- monoclinic hafnium oxide (P21/c), defect pair of Sr on the Hf site and Nb on the Hf site (Sr_Hf–Nb_Hf), charge -2, spin 1/2, about C1 symmetry, nucleus: O with 1 Nb at 2.04 Å and 2 Hf at 2.06 to 2.12 Å, 2.04 Å from the atom with the most spin: PBEsol on HSE06 geometries (remark: the sign means little, as η is near 1) ¹⁷O NQCC 1.50 MHz
- corundum (alumina), Na on the Al site (Na_Al), charge 0, spin 1, about C1 symmetry, nucleus: O with 3 Al at 1.87 to 1.96 Å and 1 Na at 2.11 Å, with the most spin, mean of 2 alike: r2SCAN on HSE06 geometries ¹⁷O NQCC -8.94 MHz, Voronoi spin population of the atom 0.563 electrons